Simulation summary

crystal & system & theory & remark & quadrupole coupling C_Q of ¹⁷O [MHz] & field-gradient asymmetry η \\
\hline
amorphous In-Ga-Zn-O (In:Ga:Zn = 3:1:1) & O atom (bonded to 2 In and 1 Ga; 2.89 Å from the defect) at an O vacancy (charge +2; the missing O was bonded to 4 In; nearest metals In at 2.2 Å, In at 2.5 Å, In at 2.6 Å, In at 2.7 Å and In at 3.1 Å) & r2SCAN & such values missed their lab check; a learned potential made the glass & 5.17 & 0.58 \\